CaMgSi (space group P-6m2), (11-20) surface, 9.1 Å film; PET-MAD-S 1.6 (machine-learned potential); surface energy per unit area: 1.00 J/m²
In2GaP2As (100) surface (space group Imm2, orthorhombic), 6.2 Å film; PBE; surface energy per unit area: 0.60 J/m²
monoclinic Ga2O3 (100) surface, 17.9 Å film; SevenNet-l3i5+D3(BJ) (machine-learned potential); surface energy per unit area: 0.72 J/m²
anti-NiAs-type NbN (11-20) surface, 10.4 Å film; PW91 (remark: doubtful: it includes the strain energy of another functional's geometry); surface energy per unit area: 2.54 J/m²
Ga4AlP4As (100) surface (space group Imm2, orthorhombic), 7.8 Å film; PET-OMat-S (machine-learned potential); surface energy per unit area: 0.72 J/m²
LiTi2O4 (space group Imm2), (010) surface, 4.0 Å film; PBEsol; surface energy per unit area: 0.66 J/m²
SnSeS (110) surface (space group Imma, orthorhombic), 8.0 Å film; PBEsol; surface energy per unit area: 0.33 J/m²
Ta3Ge5Si (001) surface (space group C2, monoclinic), 6.7 Å film; r2SCAN (remark: doubtful: it includes the strain energy of another functional's geometry); surface energy per unit area: 1.86 J/m²
orthorhombic CoTe2 (010) surface, 12.6 Å film; MACE-MPA-0 (machine-learned potential); surface energy per unit area: 0.34 J/m²
ZnSiN2 (11-20) surface (space group R3m, rhombohedral), 4.6 Å film; MACE-MPA-0 (machine-learned potential); surface energy per unit area: 1.23 J/m²
titanium palladium silicide TiPdSi2 (space group Pmc21, orthorhombic), (010) surface plane, 14.3 Å film; optB88-vdW (remark: doubtful: it includes the strain energy of another functional's geometry); surface energy per unit area: 1.56 J/m²
LiBiSeTe (100) surface (space group Pmn21, orthorhombic), 4.4 Å film; PBEsol; surface energy per unit area: 0.19 J/m²
GeSiO4 (010) surface (space group Cmmm, orthorhombic), 9.3 Å film; rigid-ion Morse (force field); surface energy per unit area: 1.95 J/m²
HfZrO4 (space group P21/m), (010) surface, 3.6 Å film; PBE; surface energy per unit area: 0.81 J/m²
TiSiC2 (10-10) surface (space group P63mc, hexagonal), 11.2 Å film; PBE; surface energy per unit area: 1.89 J/m²
GaAlNAs (11-20) surface (space group P3m1, trigonal), 7.2 Å film; PBEsol (remark: doubtful: it includes the strain energy of another functional's geometry); surface energy per unit area: 0.26 J/m²
Ga3AlAs2P2 (010) surface (space group Cm, monoclinic), 5.9 Å film; r2SCAN+D3(BJ)-ATM; surface energy per unit area: 1.01 J/m²
tetragonal WSi2 (100) surface (space group I4/mmm, tetragonal), 8.1 Å film; MACE-MPA-0 (machine-learned potential); surface energy per unit area: 2.80 J/m²
Co-Pd compound CoPd (space group P-6m2, hexagonal), (11-20) surface plane, 5.3 Å film; PBE (remark: doubtful: it includes the strain energy of another functional's geometry); surface energy per unit area: 1.96 J/m²
Ni3Sn-type Ti3In (0001) surface, 7.1 Å film; PET-OMAD-S (machine-learned potential); surface energy per unit area: 1.75 J/m²
ZrTi2N2O (110) surface (space group I4mm, tetragonal), 8.7 Å film; PBE+U (remark: doubtful: it includes the strain energy of another functional's geometry); surface energy per unit area: 0.95 J/m²
monoclinic HfO2 (space group P21/c), (010) surface, 5.1 Å film; PBEsol (remark: doubtful: it includes the strain energy of another functional's geometry); surface energy per unit area: 2.74 J/m²
tungsten molybdenum silicide WMoSi4 (space group Cmmm, orthorhombic), (010) surface plane, 3.9 Å film; PBE; surface energy per unit area: 2.33 J/m²
hcp Al (10-10) surface, 7.4 Å film; PBE; surface energy per unit area: 0.81 J/m² [experiment: Al (Fm-3m): mean surface energy 0.98 J/m² (crystal-vapor)]